Simulation summary

According to DFT-PBE, the (010) facet of HfSnO4 [Cmmm] (d_slab = 13.8 Å) has a ⟨dNN⟩ of 2.034 angstrom, a film thickness t from the outermost nuclear positions of 13.28 angstrom and a smallest interatomic separation of 1.969 angstrom.
At the DFT-PBEsol level, the (001) facet of Sc2InN3 [Immm] (d_slab = 4.8 Å) shows a ⟨dNN⟩ of 2.230 angstrom, a film thickness t from the outermost nuclear positions of 3.241 angstrom and a smallest interatomic separation of 2.187 angstrom.